{"compound": "elementary step CH3C(O)2CC(CH)O* + * → CH3C(O)O* + CHC(C)O* on Ru(10-15)", "method": "harmonic transition-state theory on optB88-vdW//rev-vdW-DF2", "remark": "the same calculation in rev-vdW-DF2 missed its lab check on barriers", "log10(k_1/s⁻¹), forward step, T = 200 °C": 6.4, "log10(k_1/s⁻¹), forward step, T = 300 °C": 7.7, "log10(k_1/s⁻¹), forward step, T = 400 °C": 8.6, "lg(k_rev/s⁻¹) at 300 °C, site-normalised, unit coverages": -2.8}